Calculated properties

Formula  Symmetry  Case  Functional  Remark  Result
Li4YTaO6  C2, No. 5  +2.4% uniaxial strain along [100]  DFT (PBE)  -  effective mass of electrons 0.86 m_0
Co3Ni2Si10  C2/m, No. 12  -  DFT (PBE)  -  a-axis length 12.62 Å; unit-cell parameter b 3.799 Å; lattice constant c 9.304 Å; calculated density 4.919 g/cc; average nearest-neighbor distance ⟨dNN⟩ 2.312 Å; lattice angle β of the conventional cell 119.5 deg
Ge2SiN4  P21/m  +1% biaxial strain in the (001) plane  DFT-LDA  -  V/N 12 A^3/atom
TaNbV2O10  Pm, No. 6  +3.38% shear strain between [010] and [100]  DFT (PBE)  -  mh* (harmonic average over directions) 2.714 m_0; strain energy per atom 2.053 meV/atom; tangential stress 1.429 GPa
TiNbCo4  F-43m, No. 216  -  MACE-MPA-0 (machine-learned potential)  without LO-TO splitting  highest phonon wavenumber at q = 0 (without LO–TO splitting) 345 cm-1
Cs2PbSnBr6  P4/mmm  -1.2% biaxial strain in the (110) plane  PET-OMat-S (machine-learned potential)  -  strain energy per atom 1.222 meV/atom; average in-plane stress (tensile positive) -0.390 GPa
Nb2Ru4CuAl3  Amm2, No. 38  +1.6% biaxial strain in the (010) plane  DFT-LDA  -  V/N 14 A^3/atom
IrNi3Si4  Pm  +1.5% biaxial strain in the (010) plane  DFT (PBEsol)  -  DOS within ~0.2 eV of EF 0.270 states/eV per atom; strain energy per atom 1.967 meV/atom; average in-plane stress (tensile positive) 1.743 GPa
Mn3Fe4Co  C2/m, No. 12  -1% uniaxial strain along [100]  DFT (PBEsol)  -  a-axis length 7.791 Å; unit-cell parameter b 5.571 Å; lattice constant c 5.562 Å; calculated density 8.592 g/cc; average nearest-neighbor distance ⟨dNN⟩ 2.394 Å; distance from iron to the closest atom in its first coordination shell 2.394 Å
CdHgS2  P-4m2, No. 115  +6.75% shear strain between [110] and [001]  CHGNet 0.3.0+D3(BJ) (machine-learned potential)  without LO-TO splitting  highest phonon wavenumber at q = 0 (without LO–TO splitting) 272 cm-1
InLuO3  R32, No. 155  on the lattice of GaLuO3  MACE-MPA-0+D3(BJ) (machine-learned potential)  without LO-TO splitting  highest phonon wavenumber at q = 0 (without LO–TO splitting) 728 cm-1
lead zirconate titanate 50/50  Imm2, No. 44  +2.25% shear strain between [001] and [010]  DFT (PBEsol)  -  effective mass of electrons 0.93 m_0
FeMnO2  C2/m, No. 12  -  DFT (PBE)  -  maximum site-projected spin moment 3.906 μB
zirconium(IV) selenide  P42/nmc, No. 137  -  SevenNet-l3i5 (machine-learned potential)  without LO-TO splitting  highest phonon wavenumber at q = 0 (without LO–TO splitting) 218 cm-1
Zr3TiN4  Pmmm, No. 47  +1.6% biaxial strain in the (010) plane  DFT (PBEsol)  -  DOS within ~0.2 eV of EF 0.382 states/eV per atom
Mo2SeTe3  P3m1, No. 156  -0.75% biaxial strain in the (0001) plane  DFT-LDA  -  mh* (harmonic average over directions) 2.081 m_0
W3Mo3B2P2  Amm2, No. 38  +1% biaxial strain in the (001) plane  DFT-LDA  -  DOS within ~0.2 eV of EF 0.537 states/eV per atom; strain energy per atom 3.401 meV/atom; average in-plane stress (tensile positive) 4.441 GPa
2H-silver indium oxide  -  -  DFT (PBEsol)  -  E_form -1.1 eV atom⁻¹
Pb4SnSe5  I4/mmm, No. 139  +1.6% biaxial strain in the (001) plane  r2SCAN meta-GGA  -  strain energy per atom 5.956 meV/atom; average in-plane stress (tensile positive) 2.006 GPa
VZr2NbSi4  Pmmm, No. 47  -  DFT (PBE)  -  minimum optical phonon frequency ω_min at the Γ point (imaginary modes negative) -74.63 cm-1
ZrGe2SiO8  C2, No. 5  +1.5% biaxial strain in the (001) plane  DFT (PBEsol)  -  theoretical bandgap energy 4.4 eV
Cs2AgAsCl6  Fm-3m, No. 225  on the lattice of Cs2AgSbCl6  DFT (PBE)  -  minimum optical phonon frequency ω_min at the Γ point (imaginary modes negative) -38.05 cm-1; one-third of the trace of the high-frequency dielectric tensor 4.337; long-wavelength index of refraction (isotropic average) 2.083; birefringence (ne − no) 0.000
H3TeCCl3  P21/c, No. 14  +2% uniaxial strain along [010], other dimensions held  rev-vdW-DF2  -  theoretical bandgap energy 2.9 eV
ScSnSbS4  -  sheet  DFT (PBEsol)  -  average nearest-neighbor distance ⟨dNN⟩ 2.658 Å; thickness d from the bottommost to the topmost atom 9.546 Å; a-axis length 3.840 Å; mean first-shell distance ⟨R⟩ for the S site 2.737 Å